{"compound": "CdInGaTe2S2", "space_group": "P1", "method": "DFT (PBEsol)", "transverse elastic wave velocity in the polycrystal [km s⁻¹]": 1.824, "elastic Debye temperature θD [K]": 198.9}
{"compound": "SrCaLa2Pd4As4", "space_group": "C2/m", "method": "PET-OMat-S (machine-learned potential)", "transverse elastic wave velocity in the polycrystal [km s⁻¹]": 1.972, "elastic Debye temperature θD [K]": 231.9}
{"compound": "Pb2SiGe2C", "space_group": "No. 156", "method": "DFT-LDA", "transverse elastic wave velocity in the polycrystal [km s⁻¹]": 2.245, "elastic Debye temperature θD [K]": 265.1}
{"compound": "MgKCsSe2", "space_group": "No. 119", "method": "DFT (PBEsol)", "transverse elastic wave velocity in the polycrystal [km s⁻¹]": 1.196, "elastic Debye temperature θD [K]": 123.8}
{"compound": "InLaSe3", "space_group": "No. 62", "method": "DFT (PBEsol)", "transverse elastic wave velocity in the polycrystal [km s⁻¹]": 1.814, "elastic Debye temperature θD [K]": 205.1}
{"compound": "Y4CaSe7", "space_group": "No. 8", "method": "r2SCAN meta-GGA", "transverse elastic wave velocity in the polycrystal [km s⁻¹]": 2.412, "elastic Debye temperature θD [K]": 269.6}
{"compound": "Ba2CaMg6Sb6", "space_group": "P-31m", "method": "PET-OMat-S (machine-learned potential)", "transverse elastic wave velocity in the polycrystal [km s⁻¹]": 2.389, "elastic Debye temperature θD [K]": 248.8}
{"compound": "Ag5CuNi2", "space_group": "No. 10", "method": "PET-OMat-S (machine-learned potential)", "transverse elastic wave velocity in the polycrystal [km s⁻¹]": 1.877, "elastic Debye temperature θD [K]": 253.5}
{"compound": "Ga2La2O2Se3S", "space_group": "No. 26", "method": "HSE06 hybrid DFT", "transverse elastic wave velocity in the polycrystal [km s⁻¹]": 2.453, "elastic Debye temperature θD [K]": 300.6}
{"compound": "AlIn4P4Sb", "space_group": "No. 44", "method": "DFT (PBEsol)", "transverse elastic wave velocity in the polycrystal [km s⁻¹]": 2.530, "elastic Debye temperature θD [K]": 284.3}
{"compound": "Na4AuBr2Cl", "space_group": "P2/m", "method": "DFT (PBEsol)", "transverse elastic wave velocity in the polycrystal [km s⁻¹]": 1.691, "elastic Debye temperature θD [K]": 191.3}
{"compound": "MgCa2SbAs", "space_group": "No. 36", "method": "r2SCAN meta-GGA", "transverse elastic wave velocity in the polycrystal [km s⁻¹]": 2.834, "elastic Debye temperature θD [K]": 310.2}